{"formula": "Ga₂AlB₂As₅(010)", "sg": "Cm, No. 8", "case": "7.4 Å thick", "xc": "HSE06", "theoretical smallest direct gap [eV]": 1.488}
{"formula": "CuTiGe(010)", "sg": "Pnma, No. 62", "case": "9.5 Å thick", "xc": "LDA", "work function [eV]": 4.58}
{"formula": "MgScAu₂", "sg": "P6₃/mmc, No. 194", "xc": "HSE06", "theoretical bandgap [eV]": 0.00}
{"formula": "RhAu₂Bi₄", "sg": "C2/m, No. 12", "case": "neutral Rh monovacancy, periodic cell with 28 atoms", "xc": "PBEsol", "electronic DOS in a window of about ±0.4 eV centered on the Fermi energy [states/eV per atom]": 0.478}
{"formula": "LuGaC", "sg": "P2₁/m, No. 11", "xc": "r2SCAN", "θD from elastic constants [K]": 402.6}
{"formula": "TaTcIrAl(110)", "sg": "F4̄3m, No. 216", "case": "6.5 Å thick", "xc": "LDA", "electronic DOS in a window of about ±0.2 eV centered on the Fermi energy [states/eV per atom]": 0.820}
{"formula": "CuPtSb(001)", "sg": "Cmce, No. 64", "case": "12.9 Å thick", "xc": "HISS", "work function [eV]": 4.86}
{"formula": "Sc₁₀Sb₃As₃", "sg": "P6̄2m, No. 189", "case": "As-site Sn, 1 of 6 replaced", "xc": "PET-MAD-S 1.6 (machine-learned potential)", "substitutional energy [eV]": 1.04}
{"formula": "NiGeO₃(112̄0)", "sg": "R3̄, No. 148", "case": "4.9 Å thick", "xc": "r2SCAN", "net spin moment [Bohr magnetons per atom]": 0.40}
{"formula": "MgFe₂Pd₉", "sg": "P4/mmm, No. 123", "case": "neutral Pd-on-Mg antisite, periodic cell with 48 atoms", "xc": "r2SCAN", "electronic DOS in a window of about ±0.4 eV centered on the Fermi energy [states/eV per atom]": 0.737, "spin polarization near the Fermi level [%]": -32.10, "M_tot per cell [μ_B]": 36.61, "maximum spin magnetic moment on a single atom [μ_B]": 3.557}
{"formula": "TiV3", "sg": "P4/nmm", "case": "(100) surface, 7.5 Å film", "xc": "r2SCAN+rVV10", "work function [eV]": 3.61}
{"formula": "Y₈C₂Bi₃Sb", "sg": "Amm2, No. 38", "xc": "HSE06", "enthalpy of formation [eV atom⁻¹]": -0.87}